Simulation summary

Task: estimate the r2SCAN result for AlB₂N₃ (space group Imm2) (-1.5% uniaxial deformation along [010]).
Answer: atomic volume 7.2 Å3/atom